Simulation summary

amorphous Zr88Y12 oxide by r²SCAN with HSE06's shift (remark: a learned potential made the glass) → calculated optical band gap (Tauc) 5.01 eV, refractive index at 633 nm 2.188
amorphous TiO2–HfO2–Nb2O5 (71.4 mol% TiO2, 20.5 mol% HfO2, 8.1 mol% Nb2O5) by r²SCAN with HSE06's shift (remark: a learned potential made the glass) → calculated optical band gap (Tauc) 4.05 eV, refractive index at 633 nm 2.363
amorphous B0.7Mg0.22Si0.08O1.04N0.26 by r²SCAN with HSE06's shift (remark: a learned potential made the glass) → calculated optical band gap (Tauc) 5.06 eV, refractive index at 633 nm 1.610
amorphous Sn80In12Si8 oxide by r²SCAN with HSE06's shift (remark: a learned potential made the glass) → calculated optical band gap (Tauc) 2.39 eV, refractive index at 633 nm 2.036
amorphous Se53Sb47 by r²SCAN with HSE06's shift (remark: a learned potential made the glass; this method failed a lab check: Tauc gap, between like materials) → calculated optical band gap (Tauc) 1.17 eV
amorphous Ge40As29Se31 by r²SCAN with HSE06's shift (remark: a learned potential made the glass; this method failed a lab check: Tauc gap, between like materials) → calculated optical band gap (Tauc) 0.568 eV
amorphous Al2O3–ZrO2–La2O3–Sc2O3 (27.8 mol% Al2O3, 49.6 mol% ZrO2, 14.3 mol% La2O3, 8.3 mol% Sc2O3) by r²SCAN with HSE06's shift (remark: a learned potential made the glass) → calculated optical band gap (Tauc) 5.45 eV, refractive index at 633 nm 1.978
amorphous B2O3–CaO (53.8 mol% B2O3, 46.2 mol% CaO) by r²SCAN with HSE06's shift (remark: a learned potential made the glass) → calculated optical band gap (Tauc) 6.68 eV, refractive index at 633 nm 1.616
amorphous Al2O3–MgO–SiO2 (44.9 mol% Al2O3, 47.8 mol% MgO, 7.2 mol% SiO2) by r²SCAN with HSE06's shift (remark: a learned potential made the glass) → calculated optical band gap (Tauc) 5.07 eV, refractive index at 633 nm 1.646
amorphous HfO2–La2O3–SiO2–BaO (67.4 mol% HfO2, 16.3 mol% La2O3, 9.3 mol% SiO2, 7 mol% BaO) by r²SCAN with HSE06's shift (remark: a learned potential made the glass) → calculated optical band gap (Tauc) 5.56 eV, refractive index at 633 nm 1.997
amorphous Al2O3-ZrO2 (molar ratio 62.6:37.4) by r²SCAN with HSE06's shift (remark: a learned potential made the glass) → calculated optical band gap (Tauc) 5.56 eV, refractive index at 633 nm 1.834
amorphous Te47As31Ge22 by r²SCAN with HSE06's shift (remark: a learned potential made the glass; this method failed a lab check: Tauc gap, between like materials) → calculated optical band gap (Tauc) 0.596 eV
amorphous MgO–SiO2 (50 mol% MgO, 50 mol% SiO2) by r²SCAN with HSE06's shift (remark: a learned potential made the glass) → calculated optical band gap (Tauc) 5.84 eV, refractive index at 633 nm 1.576
amorphous Al oxynitride with 39% N by r²SCAN with HSE06's shift (remark: a learned potential made the glass) → calculated optical band gap (Tauc) 4.14 eV, refractive index at 633 nm 1.833
amorphous Ta2O5–HfO2–Al2O3 (57.3 mol% Ta2O5, 38.7 mol% HfO2, 4 mol% Al2O3) by r²SCAN with HSE06's shift (remark: a learned potential made the glass) → calculated optical band gap (Tauc) 4.71 eV, refractive index at 633 nm 2.078
amorphous S58Se24Ge18 by r²SCAN with HSE06's shift (remark: a learned potential made the glass; this method failed a lab check: Tauc gap, between like materials) → calculated optical band gap (Tauc) 2.01 eV
amorphous Hf0.9Al0.1O0.88N0.72 by r²SCAN with HSE06's shift (remark: a learned potential made the glass) → calculated optical band gap (Tauc) 3.40 eV, refractive index at 633 nm 2.393
amorphous Nb2O5–TiO2 (33.3 mol% Nb2O5, 66.7 mol% TiO2) by r²SCAN with HSE06's shift (remark: a learned potential made the glass) → calculated optical band gap (Tauc) 4.04 eV, refractive index at 633 nm 2.312
amorphous Si0.7Ca0.24Al0.06O0.41N0.88 by r²SCAN with HSE06's shift (remark: a learned potential made the glass) → calculated optical band gap (Tauc) 4.91 eV, refractive index at 633 nm 1.888
amorphous Y2O3–ZrO2 (49.3 mol% Y2O3, 50.7 mol% ZrO2) by r²SCAN with HSE06's shift (remark: a learned potential made the glass) → calculated optical band gap (Tauc) 5.34 eV, refractive index at 633 nm 2.050
amorphous Hf0.54Si0.35Sr0.11O0.89N0.67 by r²SCAN with HSE06's shift (remark: a learned potential made the glass) → calculated optical band gap (Tauc) 3.79 eV, refractive index at 633 nm 2.121
amorphous Si0.78Al0.22O0.33N1.04 by r²SCAN with HSE06's shift (remark: a learned potential made the glass) → calculated optical band gap (Tauc) 4.68 eV, refractive index at 633 nm 1.942
amorphous In64Ge30Sn6 oxide by r²SCAN with HSE06's shift (remark: a learned potential made the glass) → calculated optical band gap (Tauc) 2.39 eV, refractive index at 633 nm 2.024
amorphous Al70Si25Zr5 oxide by r²SCAN with HSE06's shift (remark: a learned potential made the glass) → calculated optical band gap (Tauc) 6.06 eV, refractive index at 633 nm 1.642